DFT results

At the B3LYP-D4/C-PCM level, the first transition state in the aqueous oxidation of the Si-H bond of Si(SiH3)2(OH)-H (a cluster model of silicon) by H2O2 with HF (3 further explicit waters, etchant at 1 mol/L, its parts already together, multistep oxidation; at this point: Si-O forms and H transfer) shows a Si-H bond distance (bond to the leaving group) of 1.491 Å, an imaginary frequency magnitude of 147 cm⁻¹, a length of the partially formed Si-O bond of 1.968 Å and an angle θ between the incipient bond and the bond to the leaving group (LG) of 80 °. At the ωB97X-D3(BJ) level, gaseous TiBrCl3 shows a μ of 0.17 D.